Simulation summary

| Formula | Symmetry | Method | Remark | Result |
|---|---|---|---|---|
| SrGa$_{4}$O$_{7}$ | C2/c | r²SCAN+D3(BJ)-ATM | - | min. optical phonon freq. at Γ (imag. as negative) 73.35 cm-1; ⟨ε$_{∞}$⟩ 3.112; isotropically averaged refractive index n(λ → ∞) 1.764 |
| Mg2Pd2Al | Immm | EAM (force field) | doubtful: it relaxed to a cell whose proportions differ from the given one's by over 8%; without LO-TO splitting | top zone-centre optical mode 312 cm-1 |
| CrCuSi2Te6 | R3 | DFT-LDA | - | calculated band-gap energy 0.00 eV |
| NiCo$_{4}$ | I4/m | HSE03 | - | atomic volume 11.5 Å³/atom |